Relaxed structures from a DFT study of the aqueous cleavage of the Si-O bond of Si(CH3)(OH)2-OSiH3 (a cluster model of a low-k organosilicate) by water; 4 further explicit waters

They can include metastable forms and fragments. Learned potentials proposed many of the starting structures.

The reactants' complex (1 C, 18 H, 8 O and 2 Si atoms, singlet), relaxed in B3LYP-D4 in a continuum of water:
29
pbc="F F F"
C 2.64 0.869 1.789
Si 1.4 0.174 0.62
O 0.231 -0.592 1.492
O 0.722 1.333 -0.34
O 2.123 -0.876 -0.41
Si 2.021 -2.22 -1.349
O -1.674 2.276 0.401
O -0.304 0.778 -2.84
O -2.575 0.331 -1.403
O -1.47 1.097 2.917
O -1.736 -1.763 0.139
H 3.103 0.071 2.392
H 3.438 1.394 1.24
H 2.164 1.589 2.474
H -0.493 -1.064 0.987
H -0.129 1.757 -0.028
H 1.363 -1.89 -2.638
H 1.232 -3.27 -0.657
H 3.394 -2.714 -1.607
H -1.744 1.905 1.311
H -2.163 1.647 -0.173
H 0.09 -0.027 -3.208
H 0.193 0.95 -2.004
H -1.835 0.463 -2.051
H -3.391 0.303 -1.924
H -0.856 0.429 2.534
H -2.227 0.587 3.242
H -1.425 -2.472 -0.443
H -2.092 -1.064 -0.465

The products' complex (1 C, 18 H, 8 O and 2 Si atoms, singlet), relaxed in B3LYP-D4 in a continuum of water:
29
pbc="F F F"
C 1.024 -0.114 -3.25
Si 0.25 -0.495 -1.625
O -0.644 0.817 -1.17
O 1.341 -0.848 -0.435
O -1.894 0.503 1.196
Si -3.1 -0.626 1.344
O 0.224 0.206 2.737
O -0.681 -1.846 -1.799
O 2.131 1.301 1.024
O 0.616 -2.382 1.764
O 0.807 3.098 -0.528
H 1.672 -0.942 -3.577
H 1.639 0.797 -3.176
H 0.256 0.052 -4.022
H -1.145 0.751 -0.314
H 1.723 -0.088 0.077
H -3.598 -0.688 2.741
H -4.187 -0.208 0.431
H -2.609 -1.973 0.948
H 0.375 -0.749 2.546
H -0.25 -2.784 1.595
H -1.011 -2.3 -1.009
H -1.1 0.43 1.815
H 1.774 2.061 0.495
H 3.056 1.509 1.221
H 0.863 -1.953 0.913
H 0.247 2.367 -0.879
H 1.285 3.443 -1.298
H 0.937 0.661 2.234

An intermediate (1 C, 18 H, 8 O and 2 Si atoms, singlet), relaxed in B3LYP-D4 in a continuum of water:
29
pbc="F F F"
C 0.169 -1.616 -0.16
Si 1.106 -0.043 -0.577
O 2.777 -0.064 -0.838
O 0.746 -0.226 -2.332
O 1.43 0.304 1.176
Si 2.793 0.201 2.067
O -3.055 0.416 1.021
O 0.28 1.478 -0.634
O -1.801 -0.551 -2.946
O -2.196 1.294 -1.219
O -0.866 0.603 2.577
H -0.806 -1.353 0.282
H -0.02 -2.256 -1.033
H 0.712 -2.202 0.598
H 3.016 -0.27 -1.753
H -0.811 -0.525 -2.756
H 3.797 1.243 1.72
H 2.417 0.402 3.494
H 3.453 -1.129 1.96
H -2.595 0.917 -0.344
H -2.25 0.435 1.611
H -2.182 0.534 -1.915
H 0.361 1.956 0.206
H -3.314 -0.517 0.967
H -2.098 -1.432 -2.669
H 0.999 0.543 -2.864
H -1.197 1.446 -1.005
H -0.847 -0.052 3.29
H -0.017 0.466 2.076
